BaSrSb3 (Pnna), (101) surface | RPBE (remark: on (101), N next to Ba and Sr, H to Sb) | E_ads(dissociated NH3, adjacent fragments, RPBE): 0.32 eV
(112) Ga4Sr surface (I4/mmm, no. 139) | RPBE (remark: on (112), next to Ga and Sr) | E_ads(dissociated NH3, adjacent fragments, RPBE): 0.21 eV
(101) BaBi3Sr surface (Pnna, no. 52) | RPBE (remark: on (101), N next to Ba and Sr, H to Bi) | E_ads(dissociated NH3, adjacent fragments, RPBE): 0.46 eV
Sc4ZrN5 (Immm), (010) surface | RPBE (remark: on (010), N next to Sc, H to N) | E_ads(dissociated NH3, adjacent fragments, RPBE): 0.05 eV